Calculated properties

We ran optB88-vdW//rev-vdW-DF2 on the reaction CH3CHCH3* → CH3CCH3* + H* on Si-terminated C54-TiSi2(111) (remark: not checked against measurements) and found that its surface reaction energy ΔE, each adsorbate in its own cell is 0.61 eV.

We ran r²SCAN+rVV10//rev-vdW-DF2 on the reaction CH2N* → HCN* + H* on Ru(0001) (remark: not checked against measurements) and found that its surface reaction energy ΔE, each adsorbate in its own cell is 0.05 eV.

When the reaction Si-O + HF → Si-F + H-O of one molecule with one Si-O bond in amorphous Si4O5N2 (at one 1.65 Å bond picked for a low product, with the attacked Si bonded to 2 O and 2 N, and the leaving O to 2 Si at an angle of 91° to the bond) is calculated with rev-vdW-DF2 on r²SCAN+rVV10 geometries (remark: the same calculation in r2SCAN+rVV10 missed its lab check on reaction energies; a learned potential made the glass; the attacked bond doesn't fully break), the reaction energy ΔE referenced to the isolated molecule and the bare glass, negative if favorable is -1.28 eV.

When the reaction [C7H17NO2Si]H* + Ru(EtCp)2 → [C7H17NO2Si]Ru(EtCp)* + EtCpH (Ru(EtCp)2 = bis(ethylcyclopentadienyl)ruthenium) at a full inhibitor layer of (3-aminopropyl)triethoxysilane (bound by APTES + H* → SiC7H18NO2* + C2H6O; 1.4 per nm²) on amorphous SiO₂ surface with an OH density of 4.1 nm⁻² (1.45 nm² cell) is calculated with r²SCAN+rVV10 (remark: not checked against measurements; one patch of a glass that a learned potential made; the slab has a lower form), the final-state energy with products adsorbed, relative to reactants at infinite separation is 1.39 eV.

We ran HSE06-D3(BJ)//r²SCAN+rVV10 on the reaction SiH2* → SiH* + H* (decomposition of an adsorbed fragment; the group's H moves to a surface Ge atom that is two bonds from its site) bridging the two atoms of one dimer (Ge and Ge) on otherwise clean Ge (001)-2×1 surface with −3.0% in-plane lattice strain (2.41 nm² cell) (remark: not checked against measurements; the surface rearranged as it relaxed) and found that its net energy change on reaction, ΔE is 0.51 eV.

We ran optB88-vdW//r²SCAN+rVV10 on the reaction N-H* + MoO2Cl2 → N-MoO2Cl* + HCl at a full inhibitor layer of hexafluoroacetylacetone (enol) (bound by Hhfac + NH2* → C5HO2F6* + NH3; 1.7 per nm²), less one molecule per cell, on a-Si₃N₄ with an areal density of 4.3 per nm² for NH₂ and 4.3 per nm² for NH (1.16 nm² cell) (remark: not checked against measurements; its edge-sharing tetrahedra may be unusually reactive; one patch of a glass that a learned potential made; the slab has a lower form) and found that its ΔE_rxn (separated reactants → separated products) is -0.24 eV.

When cleavage of chlorine from surface-bound SiCl₂N(CH₃)₂, with SiClN(CH₃)₂ and Cl both staying adsorbed, on tetragonal WSi₂(112) terminated by silicon is calculated with optB88-vdW//rev-vdW-DF2 (remark: not checked against measurements), the surface reaction energy ΔE, each adsorbate in its own cell is -0.07 eV.

When the reaction [C2H3O2]* + MoCl5 → Cl* + [C2H3O2]MoCl4* at a full inhibitor layer of acetic acid (bound by AcOH → C2H3O2* + ½ H2; 6.8 per nm²), less one molecule per cell, on clean Co(0001) (1.47 nm² cell) is calculated with r²SCAN+rVV10 (remark: not checked against measurements), the final-state energy with products adsorbed, relative to reactants at infinite separation is -2.40 eV.

We ran rev-vdW-DF2 on *CCHC(C)O → *CCC(C)O + *H over Mo(110) (remark: not checked against measurements) and found that its surface reaction energy ΔE, each adsorbate in its own cell is 0.06 eV.

We ran rev-vdW-DF2//r²SCAN+rVV10 on the reaction WF6 → WF5* + F* at a full inhibitor layer of acetylacetone (enol) (bound by Hacac → C5H7O2* + ½ H2; 3.4 per nm²), less one molecule per cell, on bare TiN(100) (1.78 nm² cell) (remark: not checked against measurements) and found that its final-state energy with products adsorbed, relative to reactants at infinite separation is -2.93 eV.

We ran rev-vdW-DF2 on the bond-breaking step that turns adsorbed SiClI₃ into adsorbed SiClI₂ plus iodine adatom on Ni/Si-terminated NiSi(111) (remark: not checked against measurements) and found that its surface reaction energy ΔE, each adsorbate in its own cell is -1.85 eV.

When the etch step HCl(g) → Cl (on 1 Ti) + H (on 1 O) (HCl splitting its H-Cl bond, starting over Ti and O) on clean TiO₂(110) (rutile) (1.15 nm² cell) is calculated with RPBE//r²SCAN+rVV10 (remark: not checked against measurements; sensitive to the slab's thickness), the ΔE_rxn (separated reactants → product) is -0.72 eV.

When *CH₃CO → *CH₃C + *O over Cu(111) is calculated with r²SCAN+rVV10//rev-vdW-DF2 (remark: not checked against measurements), the surface reaction energy ΔE, each adsorbate in its own cell is 0.71 eV.

We ran rev-vdW-DF2 on the bond-breaking step that turns adsorbed AlH₃Cl into adsorbed AlH₃ plus chlorine adatom on Al/Sc-terminated Al₃Sc(111) (remark: this method puts whole depositions too far uphill) and found that its surface reaction energy ΔE, each adsorbate in its own cell is -0.41 eV.

When breakdown of Ir(CH₂CHCH₂)(CH₂CHCH) already adsorbed on Al/Ir-terminated IrAl(110) into Ir(CH₂CHCH₂)* and CH₂CHCH* is calculated with RPBE//rev-vdW-DF2 (remark: this method puts whole depositions too far uphill), the surface reaction energy ΔE, each adsorbate in its own cell is 0.68 eV.

When the reaction Si-O + HF → Si-F + H-O of one molecule with one Si-O bond in amorphous MgSiO3 (at one 1.65 Å bond picked for a low transition state, with the attacked Si bonded to 4 O, and the leaving O to 1 Si and 2 Mg at angles of 93° and 113° to the bond) is calculated with PBE0-D3(BJ) on r²SCAN+rVV10 geometries (remark: the same calculation in r2SCAN+rVV10 missed its lab check on reaction energies; a learned potential made the glass; other bonds change too; the search is unsure in glasses with a metal; the molecule splits at another bond first), the reaction energy ΔE referenced to the isolated molecule and the bare glass, negative if favorable is -0.74 eV.